First-principles data

Q: What does r2SCAN+rVV10 give for Pt_6 on TiN(111) with the next N plane completely substituted by O (most stable three-dimensional or standing geometry) (remark: an idealized termination)?
A: The shortest Pt-Pt distance in the cluster is 2.39 Å, the shortest bond length to surface O is 2.05 Å, the overall charge state of the cluster from Bader charge analysis is 0.43 e, the net spin magnetisation of the cluster by Hirshfeld partitioning is 1.8 Bohr magnetons and the adhesion energy relative to the free cluster frozen in its supported geometry (positive = bound) is 4.20 eV.

Task: estimate the r2SCAN+rVV10 result for Pt5/Pt(111) (lowest-energy 2D structure, lying flat).
Answer: shortest Pt-Pt distance in the cluster 2.57 Å, shortest bond length to surface Pt 2.59 Å, overall charge state of the cluster from Bader charge analysis -0.17 e, net spin magnetisation of the cluster by Hirshfeld partitioning 0.9 Bohr magnetons and adhesion energy relative to the free cluster frozen in its supported geometry (positive = bound) 12.52 eV